Computed values

hexagonal gallium mononitride, Fe-Cd pair (FeGa–CdGa), charge -1, spin 5/2, about Cs symmetry, nucleus: Ga with 4 N at 1.90 to 1.96 Å, 3.2 Å from the atom with the most spin, mean of 2 alike; hybrid DFT (HSE06) (remark: the isotropic part lacks core polarization); ⁶⁹Ga isotropic hyperfine coupling 8.94 MHz; ⁶⁹Ga anisotropic hyperfine parameter b (A∥ = a + 2b) 1.40 MHz
Fe_Ga near the interface of the SiO2-capped polar faces of GaN, Ga-face GaN(0001)/SiO2, interface no. 1, 3.2 Å on the GaN side; TASK (remark: one site in one model; shallow levels aren't counted); most stable defect charge state with the Fermi energy at the valence-band maximum of GaN 0.00 e; stable charge state at the CBM of GaN -1 e
zinc-blende gallium monoarsenide (space group F-43m), N-Ga pair (NAs–GaAs), charge -2, Cs symmetry, local vibrational mode: the highest of 3; DFT (r2SCAN); harmonic frequency 482 cm⁻¹; harmonic vibrational frequency (64-site supercell, single k-point) 488 cm⁻¹; localised-mode wavenumber in the harmonic approximation for ¹⁵N rather than ¹⁴N on the defect's N site 466 cm⁻¹
SnO2 (tetragonal, P42/mnm) with 4.17% W occupancy of the Sn site (1.1×10²¹ cm⁻³), periodically repeated neutral dopants, lattice constants fixed at the undoped r2SCAN values, no SOC; HSE06 on r²SCAN geometries (remark: not checked against measurements; unreliable, as the coarse k-mesh may polarize the carriers falsely; dopant states pin the Fermi level, so the carrier count is an estimate); minority-spin VBM minus majority-spin VBM 0.000 eV; minority-spin CBM minus majority-spin CBM 0.001 eV
a-HfO2/ML-WS2, W atom (bonded to 5 S at 2.37 to 2.42 Å; 2.4 Å from the defect's centre; 3.0 Å into the monolayer WS2 from the other interface) at an S vacancy (charge -1; spin moment 1 μB; 1.5 Å into the monolayer WS2 from the interface) in a stack; PBEsol ΔSCF on HSE06+D3(BJ) geometries (remark: atoms' shifts narrowly missed their lab check; one small model of the interface; the mean of any spin-split line); tungsten 4f binding-energy shift relative to the mean line inside defect-free monolayer WS2 -0.79 eV
the reactant complex of the gas-phase protolysis MoO2I2 + CH3CH(CH3)OH → MoO2(CH3CH(CH3)O)I + HI, singlet; PBE0-D3(BJ)//ωB97X-D3(BJ) (remark: not checked against measurements); relative enthalpy at 298 K (vs. separated reactants) -45.3 kJ mol⁻¹
amorphous Ir45Ta55 with one Ir atom replaced by Li, averaged over sites; DFT (r2SCAN) (remark: this method missed its lab check; a learned potential made the glass; only 1 site gave a value; sites were chosen for an easy hop of the host's atom); Q − Q_self for the vacancy hop, with Ir as the self-diffusing atom (barrier difference less binding) 0.17 eV
α-cristobalite SiO2(101) slab bearing 4.9 single silanols (≡Si-OH) per square nanometer of surface, band of the Si-O stretch of O bonded to Hf and Si (mixed with the Hf-O stretch of O bonded to Hf and Si; bend of OH bonded to Si; one mode per cell) at the reacting site after the step Si-O-H* + HfCl4 → Si-O-HfCl3* + HCl (earlier: SiCl4 binds at O-H and loses Cl as HCl, then H2O replaces the grafted group's Cl with OH, releasing HCl (three times)), simulation cell of 1.6 nm²; rev-vdW-DF2 (remark: not checked against measurements; the product may have lower forms); IR band intensity per simulation cell (electric field along the surface normal) 11 km/mol
monoclinic zirconium(IV) oxide, Ag interstitial defect (Ag(i)), in the energetically most favorable arrangement on its migration route; hybrid DFT (HSE06) (remark: a rival form or path lies close; not checked against measurements); relaxation volume at charge +2, Fermi level at the top of the valence band 11.9 Å³; relaxation volume (charge state +2, electron reservoir at the CBM) 10.8 Å³
(0001) face of ruthenium with 25% of its hcp hollows filled by oxygen in a 2×2 superstructure, C atom (bonded to 2 H, N and C) of intact adsorbed HNEtMe, 0.99 nm⁻² coverage; r²SCAN ΔSCF on r²SCAN+rVV10 geometries (remark: not checked against measurements); core-level C 1s binding-energy shift (relative to C bonded to 2 H, N and C in gaseous HNEtMe, after adding the adsorbate-free surface's work function) -0.69 eV; initial-state part of the C 1s shift (relative to C bonded to 2 H, N and C in gaseous HNEtMe, after adding the adsorbate-free surface's work function) 1.61 eV; final-state (screening) part of the C 1s shift (relative to C bonded to 2 H, N and C in gaseous HNEtMe, after adding the adsorbate-free surface's work function) -2.30 eV
borophosphosilicate glass with three B and two P to 14 Si (modelled as Si28B6P4O75), reaction Si-O + H2S → Si-SH + H-O of one molecule with one Si-O bond, at one 1.62 Å bond picked as typical, with the attacked Si bonded to 4 O, and the leaving O to 2 Si at an angle of 136° to the bond; transition-state theory on r²SCAN+rVV10 (remark: not checked against measurements; the glass is a bond-switching model; no tunnelling or back reaction); base-10 logarithm of the ZPE-inclusive rate prefactor in s⁻¹ at 25 °C 13.8; decadic logarithm of the rate coefficient in s⁻¹ for a molecule in the site neighbouring the bond at 400 °C -0.2; log10 per-bond rate (s⁻¹, equilibrated with 1 bar of gas, 400 °C) -12.7; base-10 logarithm of the ZPE-inclusive rate prefactor in s⁻¹ at 400 °C 12.9; decadic logarithm of the rate coefficient in s⁻¹ for a molecule in the site neighbouring the bond at 900 °C 5.1; log10 per-bond rate (s⁻¹, equilibrated with 1 bar of gas, 900 °C) -5.3
h-BN (space group P63/mmc), O on N's site next to interstitial H, at the measured lattice, charge +1, spin 1/2, about Cs symmetry, nucleus: O with 3 B at 1.47 to 1.55 Å, part of the defect, 2.21 Å from the atom with the most spin; r²SCAN on HSE06 geometries (remark: in a test radical the isotropic part was over 25% off the all-electron value); a_iso(¹⁷O) -32.7 MHz; anisotropic part b of the ¹⁷O hyperfine interaction (A∥ = a_iso + 2b) -6.78 MHz